First-principles data

Task: estimate the r2SCAN result for Mn2Ni5Si (space group Pbam).
Answer: volume per atom 11.3 Å³ per atom